formula	space group	case	functional	remark	magnetic moment [μB per atom]
Mg2FeTaN4	P2/m	-	r²SCAN	not the ground state	0.0
Co<sub>2</sub>Ni<sub>3</sub>Pt	#156	(0001) plane strained biaxially by -3.6%, remaining dimensions unchanged	AM05	-	0.9